{"compound": "monoclinic hafnia", "space_group": "#14", "system": "complex formed by a W substitutional on Hf and an O vacancy, on the O site with 3 Hf neighbours at a mean 2.08 Å, net spin 2 μB at charge +2 and 1 μB at charge +1, in a metastable form at charge +2 and +1", "method": "HISS", "remark": "the host also self-traps holes; such values missed their lab check", "PL FWHM (0 K, hole capture, initial charge +1) [eV]": 0.46}
{"compound": "beta-gallium(III) oxide", "space_group": "#12", "system": "Co substitutional on Ga, on the Ga site with 6 O neighbours at a mean 2.00 Å, net spin 2 μB at charge 0 and 3 μB at charge -1, in a metastable form at charge 0", "method": "HSE", "remark": "a lower electronic state was found; such values missed their lab check", "0 K emission peak width (FWHM) for capture of a CBM electron by the 0 charge state [eV]": 0.62}
{"compound": "alpha-quartz silicon dioxide", "system": "complex formed by an O vacancy and an O vacancy, net spin 1 μB at charge +1 and 0 μB at charge 0, in a metastable form at charge +1", "method": "HSE", "remark": "one charge is never the lowest (negative U); such values missed their lab check", "0 K emission peak width (FWHM) for capture of a CBM electron by the +1 charge state [eV]": 0.85}
{"compound": "monoclinic zirconium dioxide", "space_group": "#14", "system": "C at an interstitial site, net spin 0 μB at charge +2 and 1 μB at charge +1", "method": "HISS", "remark": "one charge is never the lowest (negative U); the host also self-traps holes; such values missed their lab check", "PL FWHM (0 K, hole capture, initial charge +1) [eV]": 0.76}
{"compound": "sapphire (aluminum oxide)", "system": "complex formed by a Zn substitutional on Al and H at an interstitial site, net spin 1 μB at charge -1 and 0 μB at charge -2", "method": "HISS", "remark": "one charge is never the lowest (negative U); the pair isn't bound at some charges; such values missed their lab check", "0 K emission peak width (FWHM) for capture of a CBM electron by the -1 charge state [eV]": 0.81, "PL FWHM (0 K, hole capture, initial charge -2) [eV]": 0.80}
{"compound": "diamond (carbon)", "system": "complex formed by substitutional B and a lattice vacancy, net spin 1 μB at charge 0 and 2 μB at charge -1", "method": "HISS", "remark": "such values missed their lab check", "0 K emission peak width (FWHM) for capture of a CBM electron by the 0 charge state [eV]": 0.26, "PL FWHM (0 K, hole capture, initial charge -1) [eV]": 0.27}
{"compound": "aluminum arsenide (AlAs)", "system": "Al vacancy, net spin 2 μB at charge +1 and 3 μB at charge 0, in a metastable form at charge +1", "method": "HISS", "remark": "the same atoms are lower as another defect; may be a broken-symmetry spin state; the spin is unsure; such values missed their lab check", "0 K emission peak width (FWHM) for capture of a CBM electron by the +1 charge state [eV]": 0.15}
{"compound": "zinc-blende GaAs", "space_group": "F-43m", "system": "interstitial W, net spin 1 μB at charge +1 and 0 μB at charge 0", "method": "r²SCAN", "remark": "such values missed their lab check", "PL FWHM (0 K, hole capture, initial charge 0) [eV]": 0.11}
{"compound": "silicon (Si)", "system": "complex formed by substitutional As and substitutional Sb, net spin 0 μB at charge +2 and 1 μB at charge +1", "method": "HSE", "remark": "the pair isn't bound at some charges; such values missed their lab check", "0 K emission peak width (FWHM) for capture of a CBM electron by the +2 charge state [eV]": 0.06, "PL FWHM (0 K, hole capture, initial charge +1) [eV]": 0.12}
{"compound": "c-boron arsenide", "system": "Ti substitutional on B, net spin 0 μB at charge +1 and 1 μB at charge 0, in a metastable form at charge 0", "method": "HISS", "remark": "it has rearranged away from the named sites; such values missed their lab check", "PL FWHM (0 K, hole capture, initial charge 0) [eV]": 0.14}
{"compound": "aluminum nitride (AlN)", "system": "Pd substitutional on Al, net spin 2 μB at charge +1 and 3 μB at charge 0", "method": "HSE", "remark": "such values missed their lab check", "0 K emission peak width (FWHM) for capture of a CBM electron by the +1 charge state [eV]": 0.48}
{"compound": "beta-Si3N4", "space_group": "P63/m", "system": "Tc on Si's site, net spin 1 μB at charge -2 and 0 μB at charge -3, in a metastable form at charge -2", "method": "r²SCAN", "remark": "one charge is never the lowest (negative U); such values missed their lab check", "0 K emission peak width (FWHM) for capture of a CBM electron by the -2 charge state [eV]": 0.51, "PL FWHM (0 K, hole capture, initial charge -3) [eV]": 0.50}
{"compound": "4H-silicon carbide", "system": "Al substitutional on C, on the quasi-cubic site of C, net spin 1 μB at charge +2 and 2 μB at charge +1, in a metastable form at charge +1", "method": "HSE", "remark": "the same atoms are lower as another defect; the spin is unsure; a lower electronic state was found; such values missed their lab check", "0 K emission peak width (FWHM) for capture of a CBM electron by the +2 charge state [eV]": 0.35}
{"compound": "gallium(III) nitride (GaN)", "system": "complex formed by a Cd substitutional on Ga and a Ga vacancy, net spin 2 μB at charge +2 and 1 μB at charge +1", "method": "HISS", "remark": "the same atoms are lower as another defect; such values missed their lab check", "0 K emission peak width (FWHM) for capture of a CBM electron by the +2 charge state [eV]": 0.44}
{"compound": "rutile GeO2", "space_group": "P42/mnm", "system": "Cu on Ge's site, net spin 3 μB at charge 0 and 2 μB at charge -1", "method": "HISS", "remark": "such values missed their lab check", "0 K emission peak width (FWHM) for capture of a CBM electron by the 0 charge state [eV]": 0.59}
{"compound": "germanium (Ge)", "system": "substitutional Tc, net spin 1 μB at charge 0 and 0 μB at charge -1", "method": "HSE", "remark": "such values missed their lab check", "0 K emission peak width (FWHM) for capture of a CBM electron by the 0 charge state [eV]": 0.08}
{"compound": "HZO (HfZrO4)", "space_group": "#7", "system": "complex formed by an O vacancy and an O vacancy, on the O site with 2 Hf + 2 Zr neighbours at a mean 2.19 Å and the O site with 2 Hf + 2 Zr neighbours at a mean 2.19 Å, net spin 1 μB at charge +1 and 0 μB at charge 0, in a metastable form at charge +1", "method": "DD-r2SCAN", "remark": "the host also self-traps holes; such values missed their lab check", "PL FWHM (0 K, hole capture, initial charge 0) [eV]": 0.43}
{"compound": "cubic yttria", "system": "Ni substitutional on Y, on the Y site with 6 O neighbours at a mean 2.28 Å, net spin 1 μB at charge -2 and 0 μB at charge -3, in a metastable form at charge -2", "method": "r²SCAN", "remark": "it has rearranged away from the named sites; the host also self-traps holes; such values missed their lab check", "PL FWHM (0 K, hole capture, initial charge -3) [eV]": 0.47}
{"compound": "rutile TiO2", "space_group": "P42/mnm", "system": "Cr on Ti's site, net spin 0 μB at charge +2 and 1 μB at charge +1", "method": "HSE", "remark": "a lower electronic state was found; depends on the cell's size; such values missed their lab check", "0 K emission peak width (FWHM) for capture of a CBM electron by the +2 charge state [eV]": 0.51}